Simulation summary

With RPBE//r²SCAN+rVV10, we obtain for the reaction SiH2Cl2(g) → SiH2Cl* + Cl* (dissociative adsorption; SiH2Cl goes to the In adatom and Cl to the In rest atom) at an adatom and the nearest rest atom (bare In and bare In) on clean InN(0001) surface with indium adatoms in a (2×2) arrangement (periodic surface cell, 1.30 nm²) (remark: r2SCAN+rVV10 missed its lab check on barriers; a lower path may exist; its electronic state is in doubt; the path was followed in a higher electronic state) an apparent activation energy (TS relative to the separated reactants) of 0.88 eV and a ΔE‡_rev of 1.53 eV. With HSE06-D3(BJ)//r²SCAN+rVV10, we obtain for the reaction N-AlEt2* + NH3 + NH3 → N-AlEt(NH2)* + C2H6 + NH3 (co-reactant's ligand exchange; following N-H* + AlEt3 → N-AlEt2* + C2H6; the grafted Al is bonded to one N and two NH2 of the surface) on (0001) surface of β-Si$_{3}$N$_{4}$ covered with NH$_{2}$ (6.0 nm⁻²) and NH (6.0 nm⁻²) (slab area 1.50 nm² per cell) (remark: r2SCAN+rVV10 missed its lab check on barriers) a ΔE‡ relative to separated reactants of 0.12 eV and a reverse activation barrier E$_{a}$,r with respect to the adsorbed products of 1.20 eV. Calculations on the reaction Ge-S + H2S → Ge-SH + H-S of one molecule with one Ge-S bond in amorphous GeS2 (at one 2.15 Å bond picked for a low transition state, with the attacked Ge bonded to 3 S, and the leaving S to 2 Ge at an angle of 105° to the bond) with rev-vdW-DF2 on r²SCAN+rVV10 geometries (remark: barely checked against measurements; a learned potential made the glass; probably about 0.2 eV too low, to judge by coupled cluster on molecules; the attacked bond doesn't fully break) yield a TS energy (relative to the isolated molecule and bare glass) of -0.24 eV and a transition-state energy above the molecule's lowest state beside the bond of 0.78 eV. With ωB97M-V//r²SCAN+rVV10, we obtain for the ligand transfer F* + AlCl(CH3)2 → Cl* + AlF(CH3)2, which hands Cl to a top In atom (originally bonded to 3 O and 3 F) on fluorinated In$_{2}$O$_{3}$(111) surface of the bixbyite phase at a F coverage of 3.4 nm⁻² (1.78 nm^2 surface supercell) (remark: r2SCAN+rVV10 missed its lab check on barriers; a higher saddle may lie on the way; a lower path may exist; the saddle may be that of another motion) an energy of the transition state relative to the isolated reactants of -1.08 eV and a reverse barrier height referenced to the adsorbed products of 1.79 eV. Calculations on the reaction Si-H + NH3 → Si-NH2 + H2 of one molecule with one Si-H bond in amorphous hydrogenated silicon with 10 at.% hydrogen content (simulated as H$_{12}$Si$_{108}$) (one 1.51-Å bond chosen because its product lies low, the Si under attack bonded to 1 H and 3 Si, the departing H to 1 Si) with r²SCAN+rVV10 (remark: barely checked against measurements; a learned potential made the glass; some cells of the glass have a lower form; probably about 0.2 eV too low, to judge by coupled cluster on molecules; the highest of 2 saddles) yield a TS energy (relative to the isolated molecule and bare glass) of 0.77 eV. Calculations on the reaction Si-O + HBr → Si-Br + H-O of one molecule with one Si-O bond in amorphous SiOCN with 11% H (modelled as Si40O40N18C10H14) (at one 1.62 Å bond picked as typical, with the attacked Si bonded to 3 O and 1 N, and the leaving O to 2 Si at an angle of 120° to the bond) with r²SCAN on r²SCAN+rVV10 geometries (remark: barely checked against measurements; the glass is a bond-switching model; probably about 0.2 eV too low, to judge by coupled cluster on molecules; the highest of 2 saddles; the attacked bond doesn't fully break; the search may have missed a lower form) yield a TS energy (relative to the isolated molecule and bare glass) of 2.82 eV and a transition-state energy above the molecule's lowest state beside the bond of 2.96 eV. Calculations on the reaction Si-O + HBr → Si-Br + H-O of one molecule with one Si-O bond in SiO$_{2}$ (amorphous, Si:OH = 6:1, model formula Si$_{36}$O$_{75}$H$_{6}$) (attack on Si bonded to 4 O, cleaving one typical 1.59 Å bond to O that bridges 2 Si at 172°) with rev-vdW-DF2 on r²SCAN+rVV10 geometries (remark: barely checked against measurements; the glass is a bond-switching model; probably about 0.2 eV too low, to judge by coupled cluster on molecules; the attacked bond doesn't fully break) yield a TS energy (relative to the isolated molecule and bare glass) of 1.55 eV and a transition-state energy above the molecule's lowest state beside the bond of 0.96 eV. With rev-vdW-DF2 on r²SCAN+rVV10 geometries, we obtain for the reaction Si-H + HBr → Si-Br + H2 of one molecule with one Si-H bond in silicon-rich hydrogenated amorphous silicon nitride (SiN:H) with 13% H (modelled as Si52N56H16) (at one 1.48 Å bond picked for a low transition state, with the attacked Si bonded to 1 H and 3 N, and the leaving H to 1 Si) (remark: barely checked against measurements; the glass is a bond-switching model; probably about 0.2 eV too low, to judge by coupled cluster on molecules) a TS energy (relative to the isolated molecule and bare glass) of 0.58 eV and a transition-state energy above the molecule's lowest state beside the bond of 0.98 eV. Calculations on the reaction Zr-O + NH3 → Zr-NH2 + H-O of one molecule with one Zr-O bond in amorphous phase of Zr$_{2}$Al$_{2}$O$_{7}$ (on average for 3 bonds taken as representative) with r²SCAN on r²SCAN+rVV10 geometries (remark: barely checked against measurements; a learned potential made the glass; probably about 0.2 eV too low, to judge by coupled cluster on molecules; the search is unsure in glasses with a metal; at some sites the attacked bond doesn't fully break; at some sites it includes a lasting rearrangement of the glass) yield a TS energy (relative to the isolated molecule and bare glass) of 3.83 eV. Calculations on the reaction Si-O + NH3 → Si-NH2 + H-O of one molecule with one Si-O bond in amorphous phase of ZrSiO$_{4}$ (for cleavage of one typical Si–O bond of length 1.68 Å, Si center bound to 4 O, departing O bound to 2 Si and 1 Zr, angles at O of 87° and 123° to the bond) with r²SCAN+rVV10 (remark: barely checked against measurements; a learned potential made the glass; other bonds change too; probably about 0.2 eV too low, to judge by coupled cluster on molecules; the search is unsure in glasses with a metal; the highest of 3 saddles; a higher saddle may lie on the way) yield a TS energy (relative to the isolated molecule and bare glass) of 2.21 eV. Calculations on the reaction Y-O + NH3 → Y-NH2 + H-O of one molecule with one Y-O bond in amorphous phase of Y$_{2}$Si$_{2}$O$_{7}$ (one 2.26 Å Y–O bond picked for a low transition state and a low product, attacked Y bonded to 8 O, leaving O bonded to 1 Si and 2 Y at 98° and 141° to the bond) with rev-vdW-DF2 on r²SCAN+rVV10 geometries (remark: barely checked against measurements; a learned potential made the glass; other bonds change too; probably about 0.2 eV too low, to judge by coupled cluster on molecules; the search is unsure in glasses with a metal; the attacked bond doesn't fully break) yield a TS energy (relative to the isolated molecule and bare glass) of 0.15 eV and a transition-state energy above the molecule's lowest state beside the bond of 0.75 eV. With rev-vdW-DF2 on r²SCAN+rVV10 geometries, we obtain for the reaction Al-O + H2 → Al-H + H-O of one molecule with one Al-O bond in amorphous Al3O3N (at one 1.78 Å bond picked for a low product, with the attacked Al bonded to 4 O and 1 N, and the leaving O to 3 Al at angles of 131° and 134° to the bond) (remark: barely checked against measurements; a learned potential made the glass; other bonds change too; probably about 0.2 eV too low, to judge by coupled cluster on molecules; the search is unsure in glasses with a metal; the attacked bond doesn't fully break) a TS energy (relative to the isolated molecule and bare glass) of 1.89 eV and a transition-state energy above the molecule's lowest state beside the bond of 1.10 eV. Calculations on the reaction Si-CH3 + H2S → Si-SH + CH4 of one molecule with one Si-CH3 bond in amorphous organosilicate dielectric (SiCOH) containing one -CH3 group per silicon atom (simulated as Si$_{22}$C$_{22}$O$_{33}$H$_{66}$) (a single 1.85 Å bond, picked for its low TS energy, between the attacked Si (bound to 2 O, 2 C) and the leaving C (bound to 3 H, 1 Si, angles to the bond 111°, 111°, 113°)) with rev-vdW-DF2 on r²SCAN+rVV10 geometries (remark: barely checked against measurements; the glass is a bond-switching model; probably about 0.2 eV too low, to judge by coupled cluster on molecules) yield a TS energy (relative to the isolated molecule and bare glass) of 1.78 eV and a transition-state energy above the molecule's lowest state beside the bond of 2.12 eV. With r²SCAN+rVV10, we obtain for the reaction C-C + HBr → C-Br + H-C of one molecule with one C-C bond in C$_{96}$H$_{54}$ model of a-C:H at 36 at% H (scission of a representative 1.58 Å C–C bond, attacked end attached to 2 H and 2 C, leaving end to 1 H and 3 C at 101°, 106° and 113° relative to the scissile bond) (remark: barely checked against measurements; the glass is a bond-switching model; probably about 0.2 eV too low, to judge by coupled cluster on molecules; the highest of 2 saddles) a TS energy (relative to the isolated molecule and bare glass) of 2.45 eV and a transition-state energy above the molecule's lowest state beside the bond of 1.68 eV. Calculations on the ligand transfer O* + BBr3 → O-BBr2* + Br*, which hands Br to a top Hf atom (originally bonded to 6 O) on bare m-HfO$_{2}$($\bar{1}$11) surface (1.31 nm^2 surface supercell) with HSE06-D3(BJ)//r²SCAN+rVV10 (remark: not checked against measurements; a higher saddle may lie on the way; the saddle covers only a later part of the step) yield an energy of the transition state relative to the isolated reactants of -3.15 eV. Calculations on the reaction La-O + CH3OH → La-OCH3 + H-O of one molecule with one La-O bond in amorphous phase of LaAlO$_{3}$ (on average for 3 bonds taken as representative) with PBE0-D3(BJ) on r²SCAN+rVV10 geometries (remark: barely checked against measurements; a learned potential made the glass; probably about 0.2 eV too low, to judge by coupled cluster on molecules; the search is unsure in glasses with a metal; many such bonds gave no path; at some sites the attacked bond doesn't fully break; a higher saddle may lie on the way; at some sites it includes a lasting rearrangement of the glass) yield a TS energy (relative to the isolated molecule and bare glass) of 2.17 eV. Calculations on the reaction Zn-O + H2 → Zn-H + H-O of one molecule with one Zn-O bond in amorphous phase of Zn$_{2}$SiO$_{4}$ (at one representative 1.87 Å Zn–O bond, attacked Zn coordinated by 4 O, leaving O by 1 Si and 2 Zn at 111° and 127° to that bond) with PBE0-D3(BJ) on r²SCAN+rVV10 geometries (remark: barely checked against measurements; a learned potential made the glass; probably about 0.2 eV too low, to judge by coupled cluster on molecules; the search is unsure in glasses with a metal; reducing the cations instead may be far more favourable) yield a TS energy (relative to the isolated molecule and bare glass) of 1.56 eV and a transition-state energy above the molecule's lowest state beside the bond of 1.67 eV. With PBE0-D3(BJ) on r²SCAN+rVV10 geometries, we obtain for the reaction Si-N + HBr → Si-Br + H-N of one molecule with one Si-N bond in amorphous phase of Si$_{4}$O$_{5}$N$_{2}$ (N bound to 3 Si is displaced from Si with 2 O and 2 N ligands, at a single representative 1.73 Å bond forming Si–N–Si angles of 123° and 125°) (remark: barely checked against measurements; a learned potential made the glass; probably about 0.2 eV too low, to judge by coupled cluster on molecules; the attacked bond doesn't fully break) a TS energy (relative to the isolated molecule and bare glass) of 1.38 eV and a transition-state energy above the molecule's lowest state beside the bond of 0.62 eV. Calculations on the reaction Si-Si + HCl → Si-Cl + H-Si of one molecule with one Si-Si bond in amorphous SiOₓ with x = 1.75 (modelled as Si40O70) (at one 2.35 Å bond picked for a low transition state, with the attacked Si bonded to 3 O and 1 Si, and the leaving Si to 3 O and 1 Si at angles of 105°, 112° and 116° to the bond) with rev-vdW-DF2 on r²SCAN+rVV10 geometries (remark: barely checked against measurements; the glass is a bond-switching model; other bonds change too; probably about 0.2 eV too low, to judge by coupled cluster on molecules) yield a TS energy (relative to the isolated molecule and bare glass) of 1.07 eV and a transition-state energy above the molecule's lowest state beside the bond of 1.50 eV. Calculations on the reaction O-H* + WF6 → O-WF5* + HF (first ligand exchange) on hydroxylated (010) surface of β-Ga$_{2}$O$_{3}$ with terminal and bridging OH densities of 5.8 and 5.8 nm⁻², respectively (periodic surface cell, 1.37 nm²) with ωB97M-V//r²SCAN+rVV10 (remark: r2SCAN+rVV10 missed its lab check on barriers; a higher saddle may lie on the way; a lower path may exist) yield an apparent activation energy (TS relative to the separated reactants) of -0.41 eV, a reverse barrier relative to an intermediate state of 0.77 eV and an effective energy barrier including the desorption step (largest climb from any state to any later state) of 0.68 eV. With rev-vdW-DF2//r²SCAN+rVV10, we obtain for the etch step (*Si)2(*SiCl)SiCl + Cl(g) → (*Si)2SiCl2 + *SiCl• (Cl• breaking the Si-Si dimer bond; biaxially strained by -2%) on Si(100)-(2×1), with one Cl on each dimer atom (1.14 nm² cell) (remark: r2SCAN+rVV10 missed its lab check on barriers; a barrierless path may exist; semilocal DFT tends to lower or remove radicals' barriers; the saddle may be that of another motion; without the halogen atom's spin-orbit coupling) an energy of the transition state relative to the isolated reactants of -0.38 eV. Calculations on the reaction Se-Se + H2O → Se-OH + H-Se of one molecule with one Se-Se bond in amorphous phase of As$_{2}$Se$_{3}$ (representative site, Se–Se bond 2.31 Å, attacked Se bound to 1 Se and 1 As, leaving Se bound to 1 Se and 1 As at 103° to the bond) with rev-vdW-DF2 on r²SCAN+rVV10 geometries (remark: barely checked against measurements; a learned potential made the glass; other bonds change too; probably about 0.2 eV too low, to judge by coupled cluster on molecules) yield a TS energy (relative to the isolated molecule and bare glass) of 1.23 eV and a transition-state energy above the molecule's lowest state beside the bond of 1.72 eV. With rev-vdW-DF2 on r²SCAN+rVV10 geometries, we obtain for the reaction In-O + NH3 → In-NH2 + H-O of one molecule with one In-O bond in amorphous phase of InGaZnO$_{4}$ (at one 2.27 Å bond picked for a low product, with the attacked In bonded to 5 O, and the leaving O to 1 Ga, 2 Zn and 1 In at angles of 90°, 95° and 118° to the bond) (remark: barely checked against measurements; a learned potential made the glass; other bonds change too; probably about 0.2 eV too low, to judge by coupled cluster on molecules; the search is unsure in glasses with a metal; the attacked bond doesn't fully break; includes a lasting rearrangement of the glass) a TS energy (relative to the isolated molecule and bare glass) of 2.02 eV. Calculations on the reaction N-H* + MoO2Cl2 → N-MoO2Cl* + HCl (first ligand exchange) on θ-TaN(0001), with a full layer of NH in the places of the next N (periodic surface cell, 0.89 nm²) with rev-vdW-DF2//r²SCAN+rVV10 (remark: r2SCAN+rVV10 missed its lab check on barriers; a higher saddle may lie on the way; a lower path may exist; its electronic state is in doubt) yield an apparent activation energy (TS relative to the separated reactants) of 0.38 eV.